First-principles data

We ran PBEsol+SOC on tetragonal Mo2IrRh in P4/mmm, No. 123 and found that its DOS near EF (about ±0.2 eV) is 0.549 states/eV per atom and its mean Fermi speed is 6.552 10⁵ m/s. We ran DFT (PBEsol) on cubic KBaBi in F-43m, No. 216 (remark: doubtful) and found that its hole effective mass (harmonic mean over directions) is 0.983 mₑ.